* (101) BaYCo4P4 surface (P4/mmm, No. 123), film 7.0 angstroms in thickness: HISS (remark: doubtful: it includes the strain energy of another functional's geometry) surface formation energy 1.18 J/m2